Calculated properties

We ran SCAN on gamma-TiCu and found that its density of states within about 0.2 eV of the Fermi level is 0.580 states/eV per atom and its mean Fermi velocity is 3.903 10⁵ m/s. We ran DFT-LDA on chalcopyrite magnesium silicon arsenide (space group I-42d, #122) (-3% biaxial strain in the (110) plane) and found that its volume is 22.1 Å³ per atom. We ran r²SCAN on monoclinic Sr2HfSnO6 (space group C2/m, #12) and found that its mean electron effective mass is 0.40 electron masses. When Hf2TiRu3Fe3Sn3 (space group Imm2) (on the lattice of Hf2TiRu3Fe3Ge3) is calculated with r²SCAN, the lowest optical phonon at the zone centre (negative if imaginary) is 131.4 cm⁻¹. We ran HSE on rhombohedral LiAuH2 (space group R-3m, #166) (-3% uniaxial strain along [11-20], other dimensions held) and found that its lowest optical phonon at the zone centre (negative if imaginary) is 219.8 cm⁻¹. We ran MACE-MPA-0 (machine-learned potential) on orthorhombic Hf4PtZn (space group Cmmm, #65) and found that its shear modulus (Hill average) is 51.14 GPa, its Young's modulus (Hill average) is 136.3 GPa, its Poisson's ratio (Hill average) is 0.332, its longitudinal speed of sound in a polycrystal is 3.845 km/s, its transverse speed of sound in a polycrystal is 1.927 km/s and its elastic Debye temperature is 238.8 K. We ran MACE-MPA-0 (machine-learned potential) on tetragonal Mg2HfZr7Zn2 (space group I4mm, #107) (+1% uniaxial strain along [001]) and found that its volume is 21.6 Å³ per atom. We ran HSE on orthorhombic TiPt4Al (space group Cmmm, #65) (+3% biaxial strain in the (001) plane) and found that its density of states within about 0.2 eV of the Fermi level is 0.339 states/eV per atom, its energy relative to the unstrained cell is 15.11 meV/atom and its mean in-plane stress, positive in tension is 5.041 GPa. When ReNbB2 (space group Amm2) is calculated with PET-OMat-S (machine-learned potential) (remark: without LO-TO splitting), the highest zone-center phonon frequency is 701 cm⁻¹. When rhombohedral Li2NaInCl6 (space group R3, #146) (-0.8% biaxial strain in the (10-10) plane) is calculated with PET-OMat-S (machine-learned potential), the lowest optical phonon at the zone centre (negative if imaginary) is 77.02 cm⁻¹. When tetragonal Nb3Au2 (space group I4/mmm, #139) (+2.4% biaxial strain in the (001) plane) is calculated with HSE (remark: without LO-TO splitting), the highest zone-center phonon frequency is 252 cm⁻¹. When trigonal Cd4Hg2SSe5 (space group P3m1, #156) is calculated with r²SCAN, the mean electron effective mass is 0.05 electron masses.